- m-HfO2, pair made of a C atom occupying an O lattice site and a Sr atom occupying a Hf lattice site, defect charge -1, O site with CN = 3, C1 point symmetry: PBEsol at r²SCAN's lattice bond length C-O (at the defect) 1.454 Å
- dehydrated amorphous SiO2 surface exposing strained silicon atoms and bearing 1.4 free OH groups per square nanometer, C atom (bonded to O and 2 C; one of 2 alike) of intact adsorbed acetylacetone (enol), adsorbed at a surface density of 0.69 × 10¹⁴ per cm²: r²SCAN+rVV10 (remark: one small patch, and a learned potential made the glass; the surface is metastable, as it has a lower form; at best metastable, as a reacted form is lower) bond length C-O 1.30 Å, shortest bond length C-C 1.39 Å, longest bond length C-C 1.48 Å, height above the adsorbate-free surface's top heavy atom 0.4 Å